First-principles data

- Mg3Pb2S4Se (R3m): r2SCAN formation energy -1.1 eV per atom
- CrPbF6 (R-3m): PBEsol+DMFT largest lasting moment of a d shell in the paramagnet 1.958 μB, largest instantaneous moment of a d shell 2.204 μB